Calculated properties

- H interstitial near the interfaces of HfO2 on SiO2 on Si(110), 2.7 Å into the amorphous SiO2 from interface 3, the second interface of SiO2 with HfO2, bonded to 1 O at charge +1, bonded to 2 Hf at charge -1: HISS (remark: one site in one model; its depth differs with its charge; the same calculation in HSE06 missed its lab check) +1/-1 CTL with respect to the VBM of Si 1.16 eV
- SiO2/Si(111) interface (model 2), Si dangling bond (backed by three Si, a centre of the Pb family) near the interface, 1.6 Å from interface 1 on the Si side: HISS (remark: one site in one model; the same calculation in HSE06 failed its lab check) +1/0 CTL with respect to the VBM of Si 0.16 eV, 0/-1 CTL with respect to the VBM of Si 1.28 eV
- Si dangling bond with two N and one O back bonds near the Si(001)/Si4O5N2 interface, 4.1 Å deep in a-Si4O5N2, measured from interface 1: HSE06 (remark: one site in one model; one charge is only metastable; this method missed its lab check) +1/0 CTL with respect to the VBM of Si -0.12 eV, thermodynamic transition level (+1/0), energy below the conduction band minimum of Si 1.24 eV, Et − Ev (+1/0), a-Si4O5N2 2.25 eV, (+1/0) charge transition level below the CBM of amorphous Si4O5N2 3.76 eV, 0/-1 CTL with respect to the VBM of Si 1.31 eV, thermodynamic transition level (0/-1), energy below the conduction band minimum of Si -0.18 eV
- a Si dangling bond (backed by two Si and one O) near the interface of HfO2 on Si(001), 0.6 Å into the Si from interface 2, the lower (001) face of Si against HfO2: TASK (remark: one site in one model; the same calculation in HSE06 failed its lab check) 0/-1 CTL with respect to the VBM of Si 0.87 eV
- interstitial H near the interface of Hf0.5Zr0.5O2/SiO2 on Si(001), 1.0 Å into the Si from interface 1, the upper (001) face of Si against SiO2, bonded to 2 Si at charge +1, bonded to 1 Si at charge -1: HSE06 (remark: one site in one model; a metastable level; a lower state of another sort isn't counted; not converged with the cell's size; its depth differs with its charge; this method missed its lab check) 0/-1 CTL with respect to the VBM of Si 0.39 eV, thermodynamic transition level (0/-1), energy below the conduction band minimum of Si 0.74 eV, Et − Ev (0/-1), a-SiO2 4.36 eV, (0/-1) charge transition level below the CBM of amorphous SiO2 3.12 eV, Et − Ev (0/-1), a-Hf0.5Zr0.5O2 3.49 eV, (0/-1) charge transition level below the CBM of amorphous Hf0.5Zr0.5O2 1.81 eV
- interstitial H near the interface of Si3N4 on Si(001), 1.0 Å into the Si from interface 1, bonded to 1 N at charge +1, bonded to 1 Si at charge -1: r²SCAN (remark: one site in one model; one charge is only metastable; the same calculation in HSE06 missed its lab check) +1/0 CTL with respect to the VBM of Si 0.77 eV
- a Si dangling bond (backed by three Si) near the interface of Si2N2O on Si(001), 1.0 Å into the Si from interface 2: HSE06 (remark: one site in one model; this method failed its lab check) 0/-1 CTL with respect to the VBM of Si 0.93 eV
- near-interfacial oxygen vacancy in the Al2O3/Si(001) system, lower Si(001)/a-Al2O3 interface (interface 2), 3.8 Å into the a-Al2O3, site bonded to 3 Al: r²SCAN (remark: one site in one model; includes a wider rearrangement of the stack; not converged with the cell's size; an unsure charge correction; a lower structure may be missing; the same calculation in HSE06 missed its lab check) +2/0 CTL with respect to the VBM of Si 0.20 eV
- H interstitial near the interfaces of ZrO2 on SiO2 on Si(001), 6.5 Å into the Si from interface 1, the upper (001) face of Si against SiO2, bonded to 2 Si at charge +1, bonded to 1 Si at charge -1: HISS (remark: one site in one model; a metastable level in HSE06; its depth differs with its charge; the same calculation in HSE06 missed its lab check) +1/0 CTL with respect to the VBM of Si 1.17 eV